{"compound": "AlCdY3S7", "space_group": "P63, hexagonal", "system": "(0001) plane strained biaxially by -0.75%", "method": "GGA-PBEsol", "E_strained − E_unstrained [meV per atom]": 0.794, "half-trace of the in-plane stress tensor (compression negative) [GPa]": -0.734}
{"compound": "high quartz (silicon dioxide)", "system": "uniaxial strain ∥ [1-100]: +3%", "method": "GGA-PBEsol", "E_strained − E_unstrained [meV per atom]": 4.609, "σ (uniaxial, tension positive) [GPa]": 3.718}
{"compound": "ordered Sc0.5Ga0.5N", "space_group": "P4/mmm, tetragonal", "system": "(001) biaxial strain, ε∥ = +4.5%, ε⊥ = 0", "method": "PET-OMat-S (machine-learned potential)", "E_strained − E_unstrained [meV per atom]": 52.24, "half-trace of the in-plane stress tensor (compression negative) [GPa]": 15.22}
{"compound": "PtHfSe4", "space_group": "P2/m, monoclinic", "system": "(100) plane strained biaxially by -0.5%", "method": "rVV10", "E_strained − E_unstrained [meV per atom]": 0.429, "half-trace of the in-plane stress tensor (compression negative) [GPa]": -0.560}